First-principles data

At the hybrid DFT (HSE06) level, a (100)-oriented rubidium silver bismuth chloride surface (I4/m) (11.0 Å thick film) shows an average nearest-neighbor distance of 2.746 Å, a film thickness t from the outermost nuclear positions of 10.22 Å and a minimum interatomic distance of 2.460 Å.